GGA-PBEsol predicts that orthorhombic Au2 Cs2 Hg1 Te4 Zn1 (C222) (remark: doubtful) has a one-third of the trace of the high-frequency dielectric tensor of 7.372 and a mean long-wavelength refractive index of 2.715.
HSEsol gives Mg2CdZn2Te5 (I-4m2) a lowest zone-center optical phonon frequency (negative if imaginary) of 34.91 1/cm.